Calculated properties

Within GGA-PBEsol, a nanosheet of Sn3S4Se2 (remark: doubtful) is found to have an ionization energy of 6.27 eV.

A (010) slab of monoclinic ordered Sr0.5Ca0.5O2 in C2/m, no. 12 (9.5 Å film) was studied in GGA-PBEsol, where its ionization energy equals 3.69 eV.

A (11-20) slab of trigonal Mg2CdHgSe4 in P3m1, no. 156 (6.4 Å film) was studied in DFT-LDA, where its ionization energy equals 6.02 eV.

A (100) slab of orthorhombic YNbN2 in Pnma, no. 62 (5.6 Å film) was studied in r²SCAN, where its ionization energy equals 3.71 eV.

A (010) slab of monoclinic Cs2PbSbH in P2_1/m, no. 11 (11.6 Å film) was studied in PBEsol+D3(BJ), where its ionization energy equals 2.22 eV.

Within HISS+SOC, a (001) slab of monoclinic Li3Ba2NbN4 in C2/c, no. 15 (19.1 Å film) is found to have an ionization energy of 3.71 eV.

A (100) slab of tetragonal AlHfNbO6 in P4_2nm, no. 102 (7.0 Å film) was studied in rMS-RPBEl, where its ionization energy equals 7.30 eV.

The (11-20) surface of KAgF6 in R-3m (7.7 Å film) was studied in HSE, where its ionization energy equals 11.50 eV.

Within r2SCAN+D3(BJ)-ATM, a (101) slab of tetragonal cuprous oxide in P4_32_12, no. 96 (7.0 Å film) (remark: doubtful: the cells may differ in a second way, such as a distortion that only some of them made, so their differences needn't come from the stated change) is found to have an ionization energy of 5.04 eV. As measured, Cu2O (Pn-3m) has an ionisation energy of 5.15 eV (photoemission threshold).

Within sX-LDA, a sheet of Bi3Sb3S4Te5 in P1 (2 layers) (remark: doubtful) is found to have an ionization energy of 5.17 eV.

Within DFT-LDA, a (010) slab of monoclinic Zn3Se2Te in Cc, no. 9 (18.4 Å film) is found to have an ionization energy of 5.51 eV.

Within MS0, the (100) surface of Mg5Se4Te in I-4m2 (4.3 Å film) is found to have an ionization energy of 5.93 eV.

Within HISS, a (11-20) slab of rhombohedral Al2B3P4As in R3m, no. 160 (5.2 Å film) (remark: doubtful: the cells may differ in a second way, such as a distortion that only some of them made, so their differences needn't come from the stated change) is found to have an ionization energy of 5.62 eV.

A (11-20) slab of rhombohedral Mg2CdZn2Se5 in R3m, no. 160 (6.2 Å film) was studied in HISS, where its ionization energy equals 6.64 eV.

A (001) slab of cubic CaMnF6 in Fm-3m, no. 225 (4.0 Å film) was studied in r²SCAN, where its ionization energy equals 8.37 eV.

The (100) surface of CdHg2S3 in I-4m2 (8.3 Å film) was studied in r²SCAN, where its ionization energy equals 5.93 eV.

A (100) slab of tetragonal Sr2ScO3F in P4/nmm, no. 129 (4.0 Å film) was studied in r²SCAN, where its ionization energy equals 4.79 eV.

A sheet of CuAsO2 in P-1 (1 layer) was studied in PBEsol+D3(BJ), where its ionization energy equals 4.61 eV.

Within HISS, a (111) slab of cubic cesium hexabromouranate(IV) in Fm-3m, no. 225 (12.7 Å film) is found to have an ionization energy of 7.29 eV.

Within optB86b-vdW, a (100) slab of orthorhombic MgHg4STe4 in Imm2, no. 44 (9.1 Å film) is found to have an ionization energy of 5.18 eV.

A (110) slab of cubic KVCl6 in F-43m, no. 216 (13.6 Å film) was studied in GGA-PBEsol, where its ionization energy equals 7.23 eV.

Within GGA-PBEsol, the (100) surface of Sn3Ge2Si in I-4m2 (4.3 Å film, hydrogen-capped) is found to have an ionization energy of 4.90 eV.

Within r2SCAN+SOC, a nanosheet of In2Ga2S3Te3 (remark: doubtful) is found to have an ionization energy of 5.25 eV.

Within SOGGA, a (010) slab of orthorhombic MgInBr3 in Pnma, no. 62 (3.9 Å film) is found to have an ionization energy of 6.16 eV.